Be<sub>2</sub>Sn<sub>2</sub>PAs<sub>3</sub> (space group C2, No. 5) (biaxial ε<sub>∥</sub> = +3%, (001) plane) was studied in DFT-PBEsol, where its energy relative to the unstrained cell equals 15.40 meV/atom and its mean in-plane stress, positive in tension equals 3.730 GPa.
V<sub>2</sub>MoCr (space group F-43m, No. 216) (biaxial ε<sub>∥</sub> = +1.5%, (001) plane) was studied in PET-OMat-S (machine-learned potential), where its energy relative to the unstrained cell equals 6.270 meV/atom and its mean in-plane stress, positive in tension equals 4.927 GPa.
Within SevenNet-l3i5 (machine-learned potential), monoclinic barium bismuthate (space group C2/m, No. 12) (biaxial ε<sub>∥</sub> = +2%, (001) plane) is found to have an energy relative to the unstrained cell of 6.799 meV/atom and a mean in-plane stress, positive in tension of 3.128 GPa.
Ge5Si3 (space group Pm) (+3.6% biaxial strain in the (001) plane) was studied in MACE-MPA-0 (machine-learned potential), where its energy relative to the unstrained cell equals 27.39 meV/atom and its mean in-plane stress, positive in tension equals 5.141 GPa.